DFT results

Crystal, Space group, Functional, Isotropic shear modulus μ (Hill approximation) [GPa], Young's modulus E in the Hill approximation [GPa], Stiffness matrix element C11 [GPa], Stiffness matrix element C12 [GPa], Stiffness matrix element C44 [GPa], VRH Poisson's ratio
cubic barium zirconium palladium oxide Ba2ZrPdO6, Fm-3m, MACE-MPA-0 (machine-learned potential), 67.92, 174.4, 239.3, 81.95, 61.57, 0.284